Calculated properties

r2SCAN+rVV10 run on SO3 (space group P21/c), (10-1) slab, outermost layer O, subsurface S finished: average surface stress (fxx + fyy)/2 (positive in tension) = 0.0 N/m
r2SCAN+rVV10 run on BiCuBa (space group P63/mmc), (0001) slab, outermost layer a half-occupied layer of Ba, subsurface CuBi finished: surface formation energy = 0.9 J/m2